Calculated properties

hybrid DFT (HSE06) gives Y incorporated on the Zr sublattice complexed with Y incorporated on the Zr sublattice in HfZrO4 [Pc, #7] (polar orthorhombic phase, Hf and Zr in alternate (001) planes, charge -1, spin 1/2, about C1 symmetry, nucleus: Zr with 7 O at 1.98 to 2.27 Å, 3.09 Å from the atom with the most spin) (remark: this charge is never the stable one) a quadrupole interaction constant eQV_zz/h for zirconium-91 of 26.6 MHz, a η_EFG of 0.65, an atomic spin population (Voronoi partitioning) of -0.006 electrons, a PAW-sphere s spin population of the atom of -0.001 electrons and a N_d↑ − N_d↓ in the atom's PAW sphere of -0.004 electrons.